DFT results

With HSE06-D3(BJ)//r2SCAN+rVV10, we obtain for the reaction Si3H8(g) → SiH(SiH3)2* + H* (dissociative adsorption) at the two atoms of one dimer (bare Si and bare Si) on otherwise Cl-covered Si(001)-2×1 (2.36 nm² cell) (remark: not checked against measurements) an adsorption energy prior to reaction (negative values indicate binding) of -1.01 eV and a ΔE_rxn (separated reactants → product) of -2.75 eV. With HSE06-D3(BJ)//r2SCAN+rVV10, we obtain for the reaction O-AlMe2* + H → O-AlMe* + CH4 (ligand's removal by a hydrogen atom; following O-H* + AlMe3 → O-AlMe2* + CH4; the grafted Al is bonded to one O and one OH of the surface) on hydroxylated (101) surface of α-cristobalite SiO₂, 4.9 OH nm⁻², all single silanols (1.63 nm² cell) (remark: not checked against measurements) an adsorption energy prior to reaction, negative for binding of -0.02 eV, an energy of the separated products relative to the separated reactants of -0.89 eV, a reaction energy from separated reactants to adsorbed products, before desorption of -1.11 eV and an energy needed to release the adsorbed product into the gas phase of 0.22 eV. Calculations on the reaction GeCl2(g) → GeCl2* (addition to dangling bonds; the Ge atom bridges the two sites) at the two atoms of one dimer (bare Ge and bare Ge) on otherwise Cl-terminated Si(001)-(2×1) (2.36 nm² cell) with HSE06-D3(BJ)//r2SCAN+rVV10 (remark: not checked against measurements; one of the step's bonds has already formed) yield an adsorption energy prior to reaction, negative for binding of -1.01 eV.